DFT results

MoS2 monolayer covered by a-Hf0.6Ti0.4O1.45N0.36 | r2SCAN (remark: a learned potential made the glass; this method failed its lab check) | insulator mass density ρ 7.162 g/cm^3 | ion-clamped dielectric constant of the insulator 5.136
GaN covered by a-Be0.7La0.3O1.15 | r2SCAN (remark: a learned potential made the glass) | insulator mass density ρ 4.522 g/cm^3 | ion-clamped dielectric constant of the insulator 3.423
Si covered by a-Hf0.6Al0.4O1.8 | r2SCAN (remark: a learned potential made the glass; this method failed its lab check) | insulator mass density ρ 6.799 g/cm^3 | ion-clamped dielectric constant of the insulator 3.499
SiGe covered by a-Sr0.6Hf0.4O1.4 | r2SCAN (remark: a learned potential made the glass; this method failed its lab check) | insulator mass density ρ 6.041 g/cm^3 | ion-clamped dielectric constant of the insulator 3.359
Si covered by a-Ge0.6Si0.4O2 | r2SCAN (remark: a learned potential made the glass; this method failed its lab check) | insulator mass density ρ 3.045 g/cm^3 | ion-clamped dielectric constant of the insulator 2.345
GaN covered by a-Hf0.8B0.2O1.9 | r2SCAN (remark: a learned potential made the glass) | insulator mass density ρ 7.799 g/cm^3 | ion-clamped dielectric constant of the insulator 3.772
4H-SiC covered by a-Si0.8Al0.2O0.76N0.76 | r2SCAN (remark: a learned potential made the glass) | insulator mass density ρ 2.576 g/cm^3 | ion-clamped dielectric constant of the insulator 2.961
amorphous La0.7Al0.3O0.91N0.39 on monolayer MoTe2 | r2SCAN (remark: a learned potential made the glass; this method failed its lab check) | insulator mass density ρ 5.341 g/cm^3 | ion-clamped dielectric constant of the insulator 4.471
Ga2AsSb covered by a-Lu2O3 | r2SCAN (remark: a learned potential made the glass; this method failed its lab check) | insulator mass density ρ 9.266 g/cm^3 | ion-clamped dielectric constant of the insulator 3.665
amorphous La0.7Si0.3O1.2N0.3 on GaN | r2SCAN (remark: a learned potential made the glass) | insulator mass density ρ 5.351 g/cm^3 | ion-clamped dielectric constant of the insulator 4.065
Si3Ge covered by a-SiO1.45N0.36 | r2SCAN (remark: a learned potential made the glass; this method failed its lab check) | insulator mass density ρ 2.407 g/cm^3 | ion-clamped dielectric constant of the insulator 2.474
GaN covered by a-B0.6Lu0.4O1.5 | r2SCAN (remark: a learned potential made the glass) | insulator mass density ρ 5.345 g/cm^3 | ion-clamped dielectric constant of the insulator 2.793